DFT results

formula	space group	measured	theory	result
MgCu₂Sn	Fm-3m, no. 225	-	PBE	E_f 0.0 eV per atom
Be₂VO₃F₃	C2, no. 5	-	LDA	mean atomic volume 12 Å3/atom
InGa2Se3	Cmcm	-	r²SCAN+rVV10	net magnetization 0.0 μ_B/atom
scandium orthoaluminate	P6₃cm, no. 185	-	r2SCAN	net magnetization 0.0 μ_B/atom
NaLu₂AuO₄	P-3m1, no. 164	-	r2SCAN	density 9.21 g cm⁻³; energy above the convex hull of competing phases 47 meV/atom; atomisation energy per atom 5.80 eV per atom
SrCo₂Ge₂	I4/mmm, no. 139	-	r2SCAN	E_f -0.4 eV per atom
Li6TiSi2O9	Cmc21	-	at 0 K, r²SCAN	largest clamped electro-optic coefficient 0.47 pm/V; clamped Pockels figure of merit n³r maximised over direction 2.2 pm/V; maximum clamped n³r/ε (ε along the applied field) 0.27 pm/V
diboron trioxide	P4₁2₁2, no. 92	B2O3 (phase not stated): formation enthalpy = -1263.6 kJ/mol (298 K)	r²SCAN+rVV10	E_f -2.5 eV per atom
Li₈GeO₆	Cm, no. 8	-	r2SCAN	computed Eg 4.2 eV
Tl2Sb	P-62m	-	r2SCAN	line resistivity at 8 nm linewidth and 300 K (square cross-section, r2SCAN) 152.1 micro-ohm cm
Ba₂BiN	Cmcm, no. 63	-	r²SCAN+rVV10	net magnetization 0.0 μ_B/atom
CuScTe2	P3m1	-	a calculation of effective masses (r²SCAN on HSE06's structure, without spin-orbit coupling)	electron effective mass in the lightest direction 0.66 mₑ; electron effective mass in the heaviest direction 0.91 mₑ; conduction-band density of states effective mass 2.08 mₑ; energy separation to the next conduction band at the CBM 1.17 eV; smallest splitting between the lowest and next conduction bands near the conduction band minimum 1.02 eV; mean hole effective mass mh* 0.40 mₑ
Li₆CaPb₂O₆	R-3, no. 148	-	HSE06	computed Eg 3.4 eV
fcc palladium monohydride	-	-	r2SCAN	lowest zone-centre optical mode frequency -243 1/cm; highest Γ-point phonon frequency without LO–TO splitting -243 1/cm
NaInSn₆	Fm-3m, no. 225	-	PBEsol with the coupling to phonons	Sommerfeld coefficient 22.88 mJ/(mol K²)
C14 HfAl₂	-	-	r2SCAN	solar absorptance αs (flat surface) 41 %; plasmonic quality factor −ε1/ε2 at 450 nm 0.02; power reflection coefficient at 450 nm 56 %; polarization-dependent reflectance difference (450 nm) 2 points